compound & theory & remark & minimum bond length from adsorbed-species iodine to surface aluminum [angstrom] & maximum Al–C bond distance in the adsorbate [angstrom] & r(Al–I) within the adsorbate [angstrom] \\
\hline
Al(CH3)3I on Al-terminated ZrAl3(110) with the ZrAl₃-type (D0₂₃) structure & rev-vdW-DF2 & an adsorbate has partly split & 2.84 & 2.00 & 3.07 \\